{"compound": "monoclinic AgF5Rh", "space_group": "C2/c, no. 15", "system": "V_F⁰ defect (site 1 of 3), 28-atom cell, from the pure elements", "method": "hybrid DFT (HSE06)", "remark": "doubtful: it includes the strain energy of another functional's geometry", "formation energy [eV]": 3.20}
{"compound": "trigonal As4Ca3Cu2Ni2", "space_group": "P-3m1, no. 164", "system": "V_Ni⁰ defect, 33-atom cell, from the pure elements", "method": "DFT (LDA)", "remark": "doubtful: it includes the strain energy of another functional's geometry", "formation energy [eV]": 1.23}
{"compound": "tetragonal CHf4N4Ti", "space_group": "I4/m, no. 87", "system": "C_N⁰ defect, 30-atom cell, from the pure elements", "method": "r2SCAN+SOC", "remark": "doubtful: it includes the strain energy of another functional's geometry", "formation energy [eV]": 1.24}
{"compound": "orthorhombic FeMnNi4Pt2", "space_group": "Pmm2, no. 25", "system": "V_Mn⁰ defect, 32-atom cell, from the pure elements", "method": "SevenNet-l3i5 (machine-learned potential)", "formation energy [eV]": 1.55}